Within r2SCAN meta-GGA, the YNbSi(100) surface (P4/nmm) (d_slab = 9.9 Å) is found to have a work function Φ of 3.66 eV.

Within optB88-vdW, neutral N in an interstitial position in RuPtO₄ (P2₁/c) (24-atom supercell) is found to have a DOS near E_F (about ±0.4 eV) of 0.449 states/eV per atom.